DFT results

Within LAK on r2SCAN geometries, the P6₃mc phase of ZnO with 2.08% of its zinc atoms replaced by silicon (8.8×10²⁰ cm⁻³) (periodic array of neutral dopants, at the undoped r2SCAN lattice, no spin-orbit coupling) (remark: the same calculation in HSE06 missed its lab check) is found to have a calculated shift in band-gap energy when the undoped host is given as many electrons, balanced by a uniform positive background charge of -0.015 eV, an absorption-edge upshift ΔE (undoped host + jellium, same electron concentration n) of 1.605 eV, a m*_opt (undoped host + jellium, same electron concentration) of 0.519 m_0 and a Drude plasma frequency of the pristine host with the same electron concentration and a uniform compensating background of 2.16 eV.
Within r2SCAN-D4/SMD//B3LYP-D4, the aqueous cleavage of the Ge-O bond of Ge(GeH3)3-OH (a cluster model of germanium) by F⁻ (3 further explicit waters, etchant at 1 mol/L, associative path) (remark: this method missed its lab check; the change with temperature is unreliable) is found to have a log₁₀(k_TST/s⁻¹) per bond (80 °C, [etchant] = 1 M) of 1.2.
Within HSE06 + Boltzmann transport with a constant mean free path, Zr5ZnSn3 in P63/mcm (r2SCAN structure) (remark: the same calculation in r2SCAN missed its lab check; so anisotropic that a polycrystal's value can lie far from the mean) is found to have a normal Hall coefficient at 295 K (low field along a, negative for n-type conduction) of -3.56 ×10⁻¹⁰ m³/C, an ordinary part of the weak-field Hall coefficient at 295 K for H//c (R_H < 0 if electron-like) of 11.3 ×10⁻¹⁰ m³/C and a direction-averaged ordinary low-field Hall coefficient R_H at 295 K (negative for electrons) of 1.40 ×10⁻¹⁰ m³/C.
Within rev-vdW-DF2 with HSE06 band edges, Ga on Al's site in Al7BN8 in Cm (an ordered alloy, on the 4b site with 4 N neighbours at a mean 1.90 Å, with the pure elements as reservoirs) (remark: not checked against measurements) is found to have a defect formation energy with E_F halfway between the VBM and CBM of 1.92 eV and a stable charge state q at midgap E_F of 0.00 e.
Within r2SCAN+rVV10, H2O adsorbed on a full inhibitor layer of (dimethylamino)trimethylsilane (bound by SiMe3(NMe2) + H* → SiC3H9* + C2H7N; 2.7 per nm²) on amorphous WO3 with 4.1 OH/nm² (model of the native oxide on W) (1.46 nm² cell) (remark: this method missed its lab check on layers' densities and losses; one patch of a glass that a learned potential made) is found to have an adsorption energy of the intact molecule, negative when bound of -0.45 eV.
Within r²SCAN, an O atom (bonded to 4 In; 3.28 Å from the defect) at interstitial H (charge -1; as a hydroxyl; nearest metals In at 2.5 Å, In at 2.5 Å, In at 2.6 Å, In at 2.8 Å and In at 2.8 Å) in amorphous In2O3 (remark: such values missed their lab check; a learned potential made the glass; it may ionize in a larger cell; metals trap two of the electrons, and in HSE06 such forms are almost never as stable as charge +1; includes a lasting rearrangement of the glass) is found to have a C_Q(¹⁷O) of -2.22 MHz and a quadrupole asymmetry parameter η of 0.57.
Within PBE0-D3(BJ), the gas-phase reaction ZnCl(NHtBu) → ZnCl(NH2) + Me2C=CH2 (remark: not checked against measurements) is found to have a ΔH_rxn at 298 K of 68.1 kJ mol⁻¹ and a molar reaction entropy Δ_rS_m at 298 K and 1 bar of 171 J/(mol K).
Within RPBE, Sc substituting for Al at the coincidence interface of Al3Sc(111) with Si-terminated 3C-SiC(111) (one antisite atom per 1.16 nm², matched at 4:13 surface cells, rotated by 13.9°, SiC strained by 4.1% and 4.1%) (remark: the same calculation in r2SCAN missed its lab check; an idealized interface, with no sites tried inside the SiC; the conductor would break within itself first) is found to have a change in work of separation per antisite atom from the Rice–Wang model, antisite on the Al3Sc fracture surface, negative for embrittlement of 1.18 eV.